When a 2D sheet of Ge₂PBr (+2% biaxial strain in its plane) is calculated with HSEsol, the conduction band minimum below the vacuum level is 4.32 eV.